Computed values

Task: estimate the r2SCAN ΔSCF on r2SCAN+rVV10 geometries result for an F atom (bonded to Cl) of intact adsorbed ClF3 on hydroxylated anatase TiO2 (001) facet with 4.7 singly coordinated OH groups per nm² (coverage 0.78 per nm²) (remark: not checked against measurements; the real surface's full reconstruction is left out; partly dissociated, with a bond stretched by over 18%).
Answer: initial-state F 1s core-level shift vs. F bonded to Cl in gas-phase ClF3, averaged over 3 such atoms -1.32 eV